According to r2SCAN+D3(BJ), S_N (site 3 of 7) in ScGa3Al3N7 (space group Cm) (1 of 21 replaced) (remark: doubtful: it includes the strain energy of another functional's geometry) has a substitution energy of 2.4 eV.